Simulation summary

interstitial Mo inside the layer in free-standing monolayer 2H-MoTe2 by rev-vdW-DF2 (remark: such values missed their lab check) → transition level above valence band (+2/+1) -0.28 eV, transition level below conduction band (+2/+1) 1.39 eV, transition level relative to the vacuum level (+2/+1) -5.36 eV, transition level above valence band (+1/0) 0.16 eV, transition level below conduction band (+1/0) 0.95 eV, transition level relative to the vacuum level (+1/0) -4.92 eV
hexagonal lanthanum oxide (P-3m1, trigonal), silver atom occupying a lanthanum lattice site by r²SCAN with HSE06 band edges (remark: less sure for a partly filled d or f shell; r2SCAN misplaces the host's 4f levels; the host's gap may be too narrow) → transition level above valence band (+2/0) 1.19 eV, transition level below conduction band (+2/0) 4.09 eV, transition level above valence band (0/-2) 1.78 eV, transition level below conduction band (0/-2) 3.50 eV, transition level above valence band (-2/-4) 4.93 eV, transition level below conduction band (-2/-4) 0.35 eV
MgO (Fm-3m), Li on Mg's site next to a vacancy of Mg, in its lowest form at each charge by DD-r²SCAN (remark: not checked against measurements) → transition level above valence band (0/-1) 1.79 eV, pressure coefficient of the transition level's height above the valence band (0/-1) -10 meV/GPa, pressure coefficient of the transition level's depth below the conduction band (0/-1) 74 meV/GPa
Co_W with adjacent adsorbed H in monolayer 2H-WS2 without substrate by dielectric-dependent range-separated hybrid r²SCAN (remark: such values missed their lab check) → transition level above valence band (+1/0) 0.78 eV, transition level below conduction band (+1/0) 2.14 eV, transition level relative to the vacuum level (+1/0) -5.65 eV, transition level above valence band (0/-1) 1.85 eV, transition level below conduction band (0/-1) 1.08 eV, transition level relative to the vacuum level (0/-1) -4.58 eV
HfZrO4 (HZO) (P21, monoclinic), germanium atom occupying a hafnium lattice site, alloy with an ordered atomic arrangement by r²SCAN with HSE06 band edges (remark: the host's gap may be too narrow; the carriers probably lie mostly on the host's atoms) → transition level above valence band (0/-2) 3.81 eV, transition level below conduction band (0/-2) 1.90 eV
baddeleyite-type hafnium oxide, rhenium atom occupying a hafnium lattice site, total spin moment of 0 μB in the +3 charge state and 1 μB in the +2 charge state by DD-r²SCAN → transition level above valence band (+3/+2) 1.50 eV, transition level below conduction band (+3/+2) 5.08 eV
3C-SiC (F-43m), Zn on Si's site by r²SCAN with HSE06 band edges → transition level above valence band (-1/-2) 1.56 eV, transition level below conduction band (-1/-2) 0.67 eV
N-doped amorphous In-Ga-O (one N_O, In:Ga = 3:1), average over 3 sites with 1 In and 2 Ga in the first shell of the replaced oxygen by HSE06 (remark: a learned potential made the glass; not checked against measurements, and a related check on crystals missed) → transition level above valence band (+1/-1) 1.90 eV